Computed values

With SevenNet-0 (machine-learned potential), we obtain for BaGa2MgZn [I-4m2, #119] a compression modulus of 36 GPa. Calculations on Bi4Te3S3 [Pmn21] with PET-OMAD-S+D3(BJ) (machine-learned potential) (remark: doubtful: it relaxed to a cell whose proportions differ from the given one's by over 8%) yield a formation energy per atom of -0.3 eV/atom. With GFN1-xTB (tight binding), we obtain for Al3GaNP3 [Amm2, #38] a lowest zone-center optical phonon frequency (negative if imaginary) of 79.50 cm^-1. Calculations on tetragonal CHN (pressurized to 4.5 GPa) with r2SCAN+D3(BJ) yield an atomic volume of 10 A^3/atom.